Computed values

Formula & Space group & System & Theory & Remark & Result \\
\hline
In$_{2}$GaSb$_{3}$ & C2/m & Ga-site Zn ($\mathrm{Zn_{Ga}}$), 1 in 4 & LDA & doubtful: it includes the strain energy of another functional's geometry & substitution energy E$_{sub}$ 0.25 eV \\
Ca$_{2}$Pd$_{4}$Ge$_{3}$Si & C222 & Ca-site Hf ($\mathrm{Hf_{Ca}}$), 1 in 6 & r2SCAN & doubtful & substitution energy E$_{sub}$ 1.45 eV \\
MnRuNiAl & F$\bar{4}$3m & (110) face, 6.2 Å film & PBEsol & - & work function 4.72 eV \\
Rh8Pt & - & (110) film, about 11 Å thick ({100} on the underlying cubic axes) & LDA (VWN) & - & mean density of states in a window of roughly ±0.2 eV centred on E$_{F}$ 1.480 states/eV per atom \\
WCo & R$\bar{3}$m & (11$\bar{2}$0) face, 6.7 Å film & optB88-vdW & - & net magnetic moment μ 0.37 μ_B/atom \\
Ta$_{8}$Nb & I4/mmm & (110) face, 13.9 Å film & HSE06 & doubtful: it includes the strain energy of another functional's geometry & surface energy 2.64 J/m^2 \\
Hf$_{3}$Pd$_{4}$Ge$_{2}$Si$_{2}$ & C2/m & neutral Si-on-Pd antisite ($\mathrm{Si_{Pd}}$), 33-atom cell, from the pure elements & PBEsol & - & E$_{f}$ 2.06 eV \\
TaNbN$_{2}$ & P321 & neutral N vacancy ($\mathrm{V_{N}}$) (next to 3 Nb and 2 Ta), 36-atom cell & r²SCAN+rVV10 & - & mean density of states in a window of roughly ±0.4 eV centred on E$_{F}$ 0.203 states/eV per atom \\
La$_{3}$Ag$_{3}$In & P$\bar{1}$ & - & r²SCAN+D3(BJ)-ATM & - & mean density of states in a window of roughly ±0.4 eV centred on E$_{F}$ 0.991 states/eV per atom \\
Co$_{2}$Hf$_{3}$Si$_{4}$ & C2/m & - & OFR2 & - & mean density of states in a window of roughly ±0.4 eV centred on E$_{F}$ 0.554 states/eV per atom \\
Cs2Li4AsSb & Pmm2 & Zn substituting for Li (next to 1 As, 3 Li and 2 Sb), 1 in 16 & r²SCAN+rVV10 & - & substitution energy E$_{sub}$ 1.36 eV \\
PbO2 & Pnma & Ir substituting for Pb, 1 in 8 & LDA & doubtful: it includes the strain energy of another functional's geometry & substitution energy E$_{sub}$ -0.38 eV \\
LaPdAuSn$_{2}$ & P2$_{1}$/m & (010) face, 4.6 Å film & HISS+SOC & - & calculated band-gap energy 0.00 eV \\
Ga$_{5}$NPAs$_{3}$ & Imm2 & - & MACE-MPA-0+D3(BJ) (machine-learned potential) & - & ΔE$_{f}$ -0.25 eV atom⁻¹ \\
BLaS$_{3}$ & C2/m, monoclinic & substitutional zinc impurity at the boron site, substitution level 1/8 & PET-OMAD-S (machine-learned potential) & - & substitution energy E$_{sub}$ 0.11 eV \\
WCr$_{3}$Al$_{2}$C$_{2}$ & P3m1 & - & PBEsol & - & mean density of states in a window of roughly ±0.2 eV centred on E$_{F}$ 0.779 states/eV per atom; G$_{Hill}$ 139.6 GPa; Young's modulus (Voigt–Reuss–Hill average) 342.2 GPa; second-order elastic constant C$_{11}$ 391.8 GPa; second-order elastic constant C$_{12}$ 100.3 GPa; second-order elastic constant C$_{13}$ 128.2 GPa \\
Ca$_{3}$Pt$_{6}$PdB$_{2}$ & C2/m & - & r2SCAN & - & mean density of states in a window of roughly ±0.4 eV centred on E$_{F}$ 0.246 states/eV per atom \\
FeIrCo4 & Pmmm & - & LDA & not the ground state & mean density of states in a window of roughly ±0.2 eV centred on E$_{F}$ 1.669 states/eV per atom; spin polarisation of the electronic states near the Fermi level -4.54 %; largest atomic spin magnetic moment 2.281 μB \\
ZnNi2Se4 & I41/amd & neutral Zn-on-Ni antisite, 28-atom cell, from the pure elements & r²SCAN+rVV10 & - & E$_{f}$ -0.24 eV \\
Bi$_{3}$InSb$_{2}$Te$_{9}$ & - & 2D form & HISS & - & calculated largest spacing between adjacent energy levels near the Fermi level 1.265 eV; calculated energy separation between the highest filled and lowest empty states 1.265 eV \\
Hf$_{4}$PtSe$_{6}$Te$_{4}$ & P3m1 & - & MS-B86bl & - & mean density of states in a window of roughly ±0.4 eV centred on E$_{F}$ 0.197 states/eV per atom \\
geikielite (MgTiO3) & R-3 & Ru substituting for Ti, 1 in 14 & PBEsol+DMFT & - & largest lasting magnetic moment of any d shell in the paramagnetic regime 1.658 μB; instantaneous d-shell moment (maximum over sites) 2.017 μB \\
ZrNbNO$_{3}$ & P2$_{1}$ & - & MACE-MPA-0 (machine-learned potential) & - & G$_{Hill}$ 82.22 GPa; Young's modulus (Voigt–Reuss–Hill average) 213.5 GPa; ν$_{H}$ 0.298; aggregate compressional wave velocity V$_{P}$ 7.043 km/s; transverse elastic wave velocity in the polycrystal 3.777 km/s; Debye temperature from elastic constants 551.3 K \\
CaTa$_{2}$O$_{6}$ & C2/m & neutral Ca vacancy ($\mathrm{V_{Ca}}$), 36-atom cell & r2SCAN & - & net spin magnetic moment per cell 2 μB; largest atomic spin magnetic moment 0.568 μB \\